First-principles data

Formula & Symmetry & Case & measured & Method & Remark & Result \\
\hline
Nd2Pd21As6 & Fm-3m & - & - & r2SCAN meta-GGA & - & shear modulus G 34 GPa; Young's modulus 94 GPa \\
HgIn4As4Se & R3m & neutral Se vacancy & - & r2SCAN+rVV10 & - & ΔM$_{tot}$ per vacancy 0.00 Bohr magnetons \\
B2 NiSi & - & (110) facet, spin polarization neglected & NiSi (Pnma): work function 4.82 eV & r2SCAN meta-GGA & - & work function φ 4.75 eV \\
Ta3C2 & P-3m1 & - & - & r2SCAN meta-GGA & - & surface formation energy of the most favourable termination of the easiest face at the C-rich extreme 2.47 J m⁻²; work function of the most stable termination of the lowest-energy surface in the C-rich limit 4.84 eV \\
Ba2SmNbO6 & Fm-3m & - & - & r2SCAN meta-GGA & - & bulk elastic modulus 145 GPa \\
Zn16Ta7NbN24 & Pm & - & - & r2SCANh & - & cell volume per atom 12.6 Å3/atom \\
MgMnO3 & R-3 & neutral Mn vacancy, Mn-rich & - & r2SCAN+U & - & energy of formation 10.91 eV \\
Mg4VO5 & I4/m & - & - & r2SCAN meta-GGA & - & bulk elastic modulus 172 GPa \\
Zn$_{4}$Te$_{3}$Se & P$\bar{4}$3m, #215 & point defect Cl$_{i}$ & - & r2SCAN+rVV10, against HSE06's band edges & - & donor ionization energy ΔE$_{D}$ from the conduction band edge 1.27 eV; acceptor level position above E$_{v}$ 0.82 eV; deepest defect transition level, from the nearer of the VBM and CBM 0.82 eV \\
half-Heusler CuCdSb & - & (311) facet & - & r2SCAN meta-GGA & - & surface energy σ 0.71 J m⁻² \\
MnNi$_{4}$ & I4/m, #87 & - & - & r2SCAN meta-GGA & - & calculated band-gap energy 0.00 eV \\
SrGeSe$_{2}$ & Pmc2$_{1}$, #26 & - & - & DD-RSH-CAM with spin-orbit coupling & - & calculated band-gap energy 1.20 eV \\
AgPb$_{15}$Zr$_{16}$O$_{48}$ & R3, #146 & - & - & r2SCAN meta-GGA & - & cell volume per atom 14.3 Å3/atom \\
Mg$_{3}$MoO$_{6}$ & R$\bar{3}$, #148 & - & - & r2SCAN meta-GGA & - & ρ 4.08 g/cc; energy above the convex hull of competing phases 60 meV per atom; atomization energy per atom 5.40 eV atom⁻¹ \\
Cu2MgSiTeSe3 & Pmn21 & - & - & the study of doping limits (r2SCAN+rVV10, against HSE06's band edges) & - & VBM-referenced Fermi energy at the hole-doping limit -0.26 eV; n-type doping limit below the conduction band minimum 1.32 eV \\
MnTiSe$_{4}$ & P2/m, #10 & - & - & r2SCAN+rVV10 & - & ρ 5.34 g/cc; energy above the convex hull of competing phases 27 meV per atom; atomization energy per atom 4.15 eV atom⁻¹; density of states at the Fermi energy 0.31 per eV per atom \\
HfW & Cmmm, #65 & - & - & r2SCAN meta-GGA & - & magnetization M 0.00 μ_B/atom \\
B2 YZn & - & - & - & r2SCAN meta-GGA & another defect is cheaper & minimum anti-site pair energy 3.00 eV \\
Ca$_{2}$Nd$_{2}$FeNb$_{3}$O$_{14}$ & P2/c, #13 & - & - & r2SCAN+U & - & cell volume per atom 12.9 Å3/atom \\
La$_{16}$Ni$_{7}$SnIr$_{8}$O$_{48}$ & P$\bar{1}$, #2 & - & - & r2SCAN+U & - & ρ 8.37 g/cc; energy above the convex hull of competing phases 14 meV per atom; density of states at the Fermi energy 0.16 per eV per atom \\
Sr2La2MgTi3O12 & P1 & - & - & r2SCAN meta-GGA & - & ρ 5.60 g/cc; energy above the convex hull of competing phases 16 meV per atom; atomization energy per atom 6.55 eV atom⁻¹ \\
AgCuAl2Se4 & I-42m & (001) surface & - & r2SCAN meta-GGA & - & surface energy σ 0.34 J m⁻² \\
perovskite NaSbO3 & Pnma & - & - & r2SCAN meta-GGA & - & bulk elastic modulus 150 GPa \\
Nb3SI4Cl3 & P3m1 & - & - & r2SCAN+rVV10 & - & calculated band-gap energy 1.00 eV \\